Compound & Symmetry & Case & Functional & Remark & Result \\
\hline
a-In–Ga–Zn–O with cation ratio In:Ga:Zn = 1:4:1 & - & O atom (bonded to 2 In, 1 Ga and 1 Zn; 3.79 Å from the defect) at an O vacancy (charge 0; the missing O was bonded to 2 Ga; nearest metals Ga at 1.7 Å, Ga at 1.7 Å, Zn at 2.7 Å, Ga at 2.9 Å and Zn at 3.1 Å) & LAK on r²SCAN geometries & such values missed their lab check; a learned potential made the glass & C_Q(¹⁷O) -2.40 MHz \\
rutile titania & - & Ga incorporated on the Ti sublattice paired with an O vacancy, charge 0, spin 1/2, about C1 symmetry, nucleus: Ga with 5 O at 1.83 to 1.95 Å, part of the defect, 7.3 Å from the atom with the most spin & r²SCAN on HSE06 geometries & the defect's images may have set the spin's place & nuclear quadrupole coupling constant (NQCC) of gallium-69 14.0 MHz; integrated spin magnetization in the atom's Voronoi volume 0.000 electrons \\
monoclinic gallia & - & Fe incorporated on the Ga sublattice paired with Li incorporated on the Ga sublattice, charge 0, spin 5/2, on the Ga site with 4 O at a mean 1.84 Å and the Ga site with 6 O at a mean 2.00 Å, about C1 symmetry, nucleus: O with 2 Ga at 1.83 to 1.98 Å and 1 Fe at 1.94 Å, 1.94 Å from the atom with the most spin & r²SCAN on HSE06 geometries & in a test radical the isotropic part was over 25% off the all-electron value & isotropic hyperfine parameter a for ¹⁷O -14.8 MHz; ¹⁷O dipolar hyperfine coupling T (A∥ = a$_{iso}$ + 2T) -1.87 MHz \\
β-Si3N4(10-10) with 4.5 NH2 and 4.5 NH per nm² & - & surface N atom (bonded to 2 H and Si, and to Al of the adsorbate; donating an H bond to N; level with the adsorbate-free surface's top heavy atom; one of 2 alike) beside intact adsorbed AlCl3, coverage 0.76 per nm² & PBEsol ΔSCF on r²SCAN+rVV10 geometries & its lab check passed, but had no case like this & N 1s core-level binding energy (CLBE, from the surface's pre-adsorption vacuum level, aligned to one measured peak) 403.15 eV; N 1s BE shift from the substrate signal 1.68 eV \\
product complex of the vapor-phase ligand exchange Pt(C5H7O2)2 + SiCl$_4$ → Pt(C5H7O2)Cl + SiCl$_3$OC(CH$_3$)(CHC(CH$_3$)(O)) & - & singlet; acac: acetylacetonate & ωB97M-V//ωB97X-D3(BJ) & not checked against measurements & enthalpy relative to the separated reactants at 298 K -26.2 kJ/mol \\
diamond-cubic germanium & Fd$\bar{3}$m, no. 227 & vanadium substitutional, at the measured lattice, charge -1, spin 1, about Td symmetry, nucleus: Ge with 3 Ge at 2.44 Å and 1 V at 2.47 Å, 2.47 Å from the atom with the most spin, mean of 4 alike & HSE06 & the isotropic part lacks core polarization & ⁷³Ge hyperfine principal value A$_1$ (ordered by increasing magnitude) 25.4 MHz; ⁷³Ge hyperfine principal value A$_2$ (ordered by magnitude) 25.4 MHz; ⁷³Ge principal hyperfine coupling constant (largest in magnitude) 28.8 MHz \\
MoN & Pnma & interstitial F, most stable site, F next to 3 Mo and 4 N, host N displaced off the lattice sites, F taken from HF with release of H2 & r²SCAN+rVV10 on rescaled r²SCAN geometries & not checked against measurements; the defect's cell may have distorted, which slightly raises its energy & energy of solution ΔE$_{sol}$ (ZPE not included) 4.33 eV; dissolution energy with r2SCAN zero-point correction 4.30 eV \\
a-In–Ga–Zn–O with cation ratio In:Ga:Zn = 1:3:2 & - & Ga atom (with a share of the trapped electrons; neighbours O at 1.87, 2.02 and 2.03 Å; nearest metal Zn at 2.43 Å; 2.48 Å from the defect) at interstitial H (charge -1; as a hydroxyl; nearest metals Ga at 2.5 Å, Zn at 2.5 Å, Zn at 2.6 Å, Ga at 2.7 Å and In at 2.9 Å) & r2SCAN & a learned potential made the glass; metals trap two of the electrons, and in HSE06 such forms are almost never as stable as charge +1; includes a lasting rearrangement of the glass & Δn$_s$ in the atomic sphere relative to the same atom without the defect 0.17 \\